Simulation summary

crystal	space group	case	functional	result
Mg<sub>2</sub>WPd<sub>9</sub>	P4/mmm	Hg-for-Mg substitution, substitution level 1/8	r2SCAN+D3(BJ)	density of states N(E) averaged over approximately E<sub>F</sub> ± 0.4 eV 0.604 states/eV per atom
Pt2Si	I4/mmm	Ca substituting for Pt, 1 in 16	HSE06	substitution energy 2.51 eV
IrRhCoAl<sub>3</sub> (110)	P4mm	t<sub>film</sub> = 4.2 Å	HSE06	spin polarization P close to the Fermi level -12.56 %; maximum site-projected spin moment 1.768 μB
SrMg<sub>2</sub>InGe	I4mm	-	r2SCAN+SOC	atomic volume 25.5 A^3/atom